DFT results

## triclinic C<sub>12</sub>H<sub>10</sub>Cl<sub>2</sub>HgN<sub>4</sub> (space group P-1, No. 2)
r²SCAN+rVV10 results
energy offset between the first and second valence bands: 0.01 eV

## rhombohedral Na<sub>2</sub>TcI<sub>6</sub> (space group R-3, No. 148)
r²SCAN+rVV10 results
electron effective mass: 2.90 m0

## trigonal RbGaZrBr<sub>6</sub> (space group P-31c, No. 163)
r²SCAN+rVV10 results
convex hull distance ΔE<sub>hull</sub>: 70 meV atom⁻¹
atomisation energy per atom: 3.52 eV/atom
density: 3.67 g/cm³

## tetragonal Y<sub>2</sub>Pt<sub>4</sub>Al<sub>3</sub>Sn (space group P-4m2, No. 115)
r2SCAN results
Im ε<sub>inter</sub> at ħω = 3 eV: 9.5
Im ε<sub>inter</sub> at ħω = 5 eV: 7.4

## tetragonal YPtZnAl<sub>2</sub> (space group I4mm, No. 107)
r2SCAN results
principal EFG component V<sub>zz</sub> at the Al site: 1.72 ×10²¹ V/m²
η<sub>Q</sub>(Al): 0.16
Al NQCC (absolute value): 6.09 MHz
maximum aluminum nuclear quadrupole resonance (NQR) frequency: 1.82 MHz

## orthorhombic BaIrAs<sub>2</sub> (space group Cmcm, No. 63)
r2SCAN results
calculated bandgap energy: 0.00 eV

## Cu6Ga6Sn (space group Immm)
r2SCAN results
ρλ along the worst axis: 10.8 ×10⁻¹⁶ Ω m²

## Y3AgAl3Ge2 (space group P-62m)
r2SCAN results
K<sub>0</sub>: 87 GPa